When H on O's site (2.0 Å into the monoclinic ZrO2(010) from the electrode's outer plane; nearest its centre are H at 0.0 Å, O at 1.0 Å and O at 1.4 Å) in a stack of monoclinic ZrO2(010) between TiN(001) electrodes with 5.5 more O per nm² is calculated with PBEsol on r²SCAN geometries (remark: atoms' shifts narrowly missed their lab check; one small model of the interface; includes a wider rearrangement of the stack; atoms move off their sites), the initial-state Zr 3d binding-energy shift caused by the defect (one atom 3.2 Å from the defect's centre) is 0.26 eV, the initial-state O 1s binding-energy shift caused by the defect (one atom 3.3 Å from the defect's centre) is -0.17 eV, the initial-state O 1s binding-energy shift caused by the defect (one atom 3.4 Å from the defect's centre) is 0.25 eV and the initial-state O 1s binding-energy shift caused by the defect (one atom 3.5 Å from the defect's centre) is -0.04 eV.

We ran PBEsol on r²SCAN geometries on an O vacancy (3.9 Å into the orthorhombic Hf0.5Zr0.5O2 from the electrode's outer plane that the polarization points away from; nearest its centre are O at 2.0 Å, O at 2.1 Å and O at 2.1 Å) in a stack of orthorhombic Hf0.5Zr0.5O2 between W(001) electrodes with 6.0 more O per nm² (remark: atoms' shifts narrowly missed their lab check; one small model of the interface; the stack has a lower, rebuilt form; includes a wider rearrangement of the stack) and found that its initial-state Zr 3d binding-energy shift caused by the defect (one atom 3.2 Å from the defect's centre) is -0.22 eV, its initial-state Hf 4f binding-energy shift caused by the defect (one atom 3.5 Å from the defect's centre) is 0.25 eV, its initial-state O 1s binding-energy shift caused by the defect (one atom 3.5 Å from the defect's centre) is -0.02 eV and its initial-state O 1s binding-energy shift caused by the defect (one atom 3.8 Å from the defect's centre) is 0.08 eV.

We ran PBEsol on HSE06 geometries on an O vacancy (charge 0; 3.1 Å into the amorphous ZrO2 from the interface; nearest its centre are Zr at 2.4 Å, O at 2.5 Å and Zr at 2.5 Å) in a stack of a-ZrO<sub>2</sub>/a-Al<sub>2</sub>O<sub>3</sub> stack (remark: atoms' shifts narrowly missed their lab check; one small model of the interface; includes a wider rearrangement of the stack) and found that its initial-state Zr 3d binding-energy shift caused by the defect (one atom 2.4 Å from the defect's centre) is 0.14 eV, its initial-state O 1s binding-energy shift caused by the defect (one atom 2.5 Å from the defect's centre) is 0.15 eV, its initial-state Zr 3d binding-energy shift caused by the defect (one atom 2.5 Å from the defect's centre) is -0.74 eV, its initial-state O 1s binding-energy shift caused by the defect (one atom 2.6 Å from the defect's centre) is -0.11 eV, its initial-state O 1s binding-energy shift caused by the defect (one atom 2.9 Å from the defect's centre) is 0.36 eV and its initial-state O 1s binding-energy shift caused by the defect (one atom 3.0 Å from the defect's centre, the lower in value of 2 sorts there) is -0.16 eV.